PBEsol predicts that intragranular diffusion of Mn in bulk Rh (remark: the same calculation in r2SCAN missed its lab check) has a relative energy of substitutional Mn, referenced to the most stable Mn state there of 0.00 eV and an energy of the Mn_Rh–v_Rh pair above the most favourable Mn configuration there of 2.03 eV.